DFT results

Calculations on defect complex V_O + 2 H near the heterointerface of a monoclinic HfO2(001) film on amorphous SiO2 (defect depth 5.9 Å from interface 1, host m-HfO2) with TASK (remark: one site in one model; a metastable level in HSE06; the passivant doesn't stay bonded at the defect; the same calculation in HSE06 missed its lab check) yield a Fermi level above the monoclinic HfO2 VBM at which charge states +4 and +3 have equal formation energy of 3.15 eV.